Calculated properties

crystal; symmetry; functional; remark; result
Ag₃InGa₂Se₆; I4̄; r2SCAN+rVV10; -; volume per atom 25 A^3/atom
NaIn(CO₃)₂; R3̄; r2SCAN; without LO-TO splitting; highest-frequency Γ mode without LO–TO splitting 1419 cm-1